First-principles data

Task: estimate the hybrid DFT (HSE06) result for a neutral Si interstitial in Au5SiSb (P4/mmm) (28-atom cell).
Answer: density of states within about 0.4 eV of the Fermi level 0.240 states/eV per atom

Q: What does r2SCAN+rVV10 give for a neutral B interstitial in LaAl4 (I4/mmm) (25-atom cell)?
A: The density of states within about 0.4 eV of the Fermi level is 0.407 states/eV per atom.

Task: estimate the rev-vdW-DF2 result for a neutral Al antisite on the Mg site (next to 1 Al, 3 Mg and 12 Zn) in Mg3Zn8Al (No. 8) (simulation box of 36 atoms).
Answer: density of states within about 0.4 eV of the Fermi level 0.300 states/eV per atom

Task: estimate the DFT (r2SCAN) result for substitutional Nb on the Mo site in A15 Mo3Pt (No. 223) (sublattice concentration 1/24).
Answer: density of states within about 0.4 eV of the Fermi level 0.965 states/eV per atom